PBE+D3(BJ) run on Cu2Bi2Al2S3Cl8 in P63/m, sheet, 2 layers finished: electron effective mass m* = 0.50 m_0